Computed values

Task: estimate the rev-vdW-DF2 result for 2H-MoTe$_{2}$ (space group P6$_{3}$/mmc) (-1% biaxial strain in the (0001) plane).
Answer: energy relative to the unstrained cell 2.559 meV/atom and mean in-plane stress, positive in tension -1.563 GPa

Q: What does DFT-PBEsol give for rhombohedral Cd3 Ga2 O6 (space group R3m) (+1.5% uniaxial strain along [11-20])?
A: The energy relative to the unstrained cell is 0.127 meV/atom and the uniaxial stress, positive in tension is 0.421 GPa.

Task: estimate the PET-OMat-S (machine-learned potential) result for trigonal As1 Ga3 P2 (space group P3m1) (+0.75% uniaxial strain along [0001]).
Answer: energy relative to the unstrained cell 0.531 meV/atom and uniaxial stress, positive in tension 1.034 GPa

Q: What does MACE-MPA-0+D3(BJ) (machine-learned potential) give for orthorhombic Br1 Cl1 N2 Ti2 (space group Pmm2) (+0.75% biaxial strain in the (001) plane)?
A: The energy relative to the unstrained cell is 1.250 meV/atom and the mean in-plane stress, positive in tension is 1.537 GPa.

Q: What does rev-vdW-DF2 give for Sn5O6 (space group P21/c) (+3.6% uniaxial strain along [001])?
A: The energy relative to the unstrained cell is 4.287 meV/atom and the uniaxial stress, positive in tension is 2.287 GPa.

Q: What does DFT-PBE give for cubic As1 Zr1 (space group Fm$\bar{3}$m) (+1.5% biaxial strain in the (001) plane, other dimensions held) (remark: doubtful)?
A: The energy relative to the unstrained cell is 7.854 meV/atom.

Task: estimate the MACE-MPA-0 (machine-learned potential) result for trigonal B4 Mo1 W1 (space group P$\bar{3}$m1) (+2.4% biaxial strain in the (0001) plane, other dimensions held).
Answer: energy relative to the unstrained cell 25.00 meV/atom and mean in-plane stress, positive in tension 17.02 GPa

Task: estimate the PET-OMAD-S (machine-learned potential) result for TiSi3C4 (space group P3m1) (-3% uniaxial strain along [11-20]).
Answer: energy relative to the unstrained cell 11.31 meV/atom and uniaxial stress, positive in tension -11.28 GPa

Q: What does EAM (force field) give for tetragonal Fe3 Ni4 Pt1 (space group P4/mmm) (-0.5% uniaxial strain along [001])?
A: The energy relative to the unstrained cell is 0.070 meV/atom and the uniaxial stress, positive in tension is -0.390 GPa.

Task: estimate the MACE-MPA-0 (machine-learned potential) result for ZrTiSi2 (space group Pmn21) (-1.6% biaxial strain in the (001) plane).
Answer: energy relative to the unstrained cell 8.805 meV/atom and mean in-plane stress, positive in tension -5.553 GPa

Task: estimate the PET-OMAD-S+D3(BJ) (machine-learned potential) result for a two-dimensional crystal of Pt1 Se4 Sn1 (+1.2% uniaxial strain in its plane, at right angles to a shortest lattice vector).
Answer: energy relative to the unstrained cell 1.045 meV/atom and uniaxial stress, positive in tension 0.708 N/m

Task: estimate the SevenNet-l3i5 (machine-learned potential) result for trigonal Cd2 Hg1 S4 Zn1 (space group P3m1) (-1% uniaxial strain along [11-20]).
Answer: energy relative to the unstrained cell 0.333 meV/atom and uniaxial stress, positive in tension -0.427 GPa

Task: estimate the CHGNet 0.3.0 (machine-learned potential) result for CsCaH3 (space group Pm-3m) (+2% biaxial strain in the (111) plane).
Answer: energy relative to the unstrained cell 1.503 meV/atom and mean in-plane stress, positive in tension 0.611 GPa

Task: estimate the DFT-PBEsol result for tetragonal Ba1 F1 Li1 Te1 (space group P4/nmm) (-2.4% biaxial strain in the (110) plane).
Answer: energy relative to the unstrained cell 5.883 meV/atom and mean in-plane stress, positive in tension -1.669 GPa

Task: estimate the PET-OMat-S (machine-learned potential) result for trigonal Li1 Na1 O4 Ta2 (space group P$\bar{3}$m1) (+1.6% biaxial strain in the (0001) plane, other dimensions held).
Answer: energy relative to the unstrained cell 8.341 meV/atom and mean in-plane stress, positive in tension 7.671 GPa

Task: estimate the PET-MAD-S 1.6 (machine-learned potential) result for tetragonal Cu6 Nb1 Ta1 Te8 (space group P$\bar{4}$2m) (+1.6% biaxial strain in the (110) plane).
Answer: energy relative to the unstrained cell 2.735 meV/atom and mean in-plane stress, positive in tension 0.991 GPa

Task: estimate the PET-OMAD-S (machine-learned potential) result for cubic Al1 O2 Rb1 (space group Fd$\bar{3}$m) (+0.8% biaxial strain in the (111) plane).
Answer: energy relative to the unstrained cell 1.345 meV/atom and mean in-plane stress, positive in tension 1.646 GPa

Task: estimate the EAM (force field) result for tetragonal Co6 Ti1 W1 (space group P4/mmm) (+1.5% biaxial strain in the (001) plane).
Answer: energy relative to the unstrained cell 0.273 meV/atom and mean in-plane stress, positive in tension 0.053 GPa

Task: estimate the PET-MAD-S 1.6 (machine-learned potential) result for tetragonal Al4 Ga1 P5 (space group I$\bar{4}$m2) (+1% biaxial strain in the (001) plane).
Answer: energy relative to the unstrained cell 1.559 meV/atom and mean in-plane stress, positive in tension 1.206 GPa

Task: estimate the DFT (LDA) result for In4NPAs2 (space group Cm) (+0.8% biaxial strain in the (001) plane).
Answer: energy relative to the unstrained cell 0.929 meV/atom and mean in-plane stress, positive in tension 0.769 GPa

Task: estimate the PET-MAD-S 1.6 (machine-learned potential) result for trigonal C1 Ga2 S1 (space group P3m1) (+1.2% biaxial strain in the (10-10) plane).
Answer: energy relative to the unstrained cell 2.929 meV/atom and mean in-plane stress, positive in tension 2.311 GPa

Task: estimate the PET-MAD-S 1.6+D3(BJ) (machine-learned potential) result for hexagonal Ge3 N8 Si3 (space group P$\bar{6}$) (+1.5% biaxial strain in the (0001) plane).
Answer: energy relative to the unstrained cell 7.269 meV/atom and mean in-plane stress, positive in tension 6.895 GPa

Q: What does DFT (LDA) give for tetragonal O4 Ti1 Zr1 (space group I$\bar{4}$m2) (+2% biaxial strain in the (001) plane)?
A: The energy relative to the unstrained cell is 8.433 meV/atom and the mean in-plane stress, positive in tension is 5.595 GPa.

Q: What does DFT-r2SCAN give for a two-dimensional crystal of In1 S1 (+0.8% uniaxial strain in its plane, at right angles to a shortest lattice vector)?
A: The energy relative to the unstrained cell is 0.389 meV/atom and the uniaxial stress, positive in tension is 0.473 N/m.